Within transition-state theory on HSE06-D3(BJ)//r2SCAN+rVV10, the reaction Si2H6(g) + H* → SiH3* + SiH4(g) (exchange with a surface group; the molecule's Si atom gives one of its own H atoms to the leaving group, and takes the surface's) at a surface Si atom on H-passivated Si0.5Ge0.5(001)-(2×1) strained to the Si lattice constant (−2.0%) (2.36 nm² slab cell) (remark: not checked against measurements; one random arrangement of the alloy) is found to have a log10 of the rate constant of crossing the barrier in s⁻¹ (from the adsorbed state, 800 °C) of 4.0 and a log10 of the rate constant of crossing the barrier in s⁻¹ (from the adsorbed state, 1000 °C) of 5.4.
The reaction SiCl2(g) + H* → SiHCl2* (insertion in a surface bond) at a surface Si atom at a step's edge on H-passivated Si(001)-(2×1) with nonrebonded SB step edges (4.73 nm² slab cell) was studied in transition-state theory on HSE06-D3(BJ)//r2SCAN+rVV10 (remark: not checked against measurements), where its log10 of the rate constant of crossing the barrier in s⁻¹ (from the adsorbed state, 800 °C) equals 9.5 and its log10 of the rate constant of crossing the barrier in s⁻¹ (from the adsorbed state, 1000 °C) equals 9.9.